RPBE//rev-vdW-DF2 gives the reaction 2 WOF4(g) + 3/4 Si2H6(g) → W(s) + WO2F2(g) + 3/2 SiF4(g) + 9/4 H2(g) (remark: this method missed its lab check, putting depositions too far uphill) a ZPE-uncorrected reaction energy (electronic energies only) of -3.90 eV, a Δ_rG at 200 °C, p_i = 1 bar for every gas of -4.91 eV, a Δ_rG at 300 °C, p_i = 1 bar for every gas of -5.10 eV and a Δ_rG at 400 °C, p_i = 1 bar for every gas of -5.30 eV.